DFT results

Formula, Symmetry, Case, Functional, Lowest Γ-point phonon frequency excluding acoustic modes (imaginary reported as negative) [cm-1]
ordered Rb0.5K0.5Sr0.75Ca0.25Bi, No. 42, fixed Rb2K2Sr3CaSb4 cell, DFT (PBEsol), 31.84
CrB-type ScSi, -, at 7.5 gigapascals, DFT (r2SCAN), 205.8
Pt4Cu, I4/mmm, -, DFT (r2SCAN), 57.71
Ir6CoFe2, No. 162, "+4.5% (0001) biaxial strain, out-of-plane dimension fixed", PET-OMat-S (machine-learned potential), 61.73
COS, No. 160, at 4.5 gigapascals, MACE-MPA-0+D3(BJ) (machine-learned potential), 98.29
ordered MoSe0.5Te1.5, No. 6, "+3% uniaxial deformation along [100], cell otherwise fixed", rVV10, 89.39
AlPd2Ta, No. 123, +2% (001) biaxial strain, DFT (r2SCAN), 116.0
CrB-type TaB, -, -0.8% (001) biaxial strain, hybrid DFT (HSE06), 170.0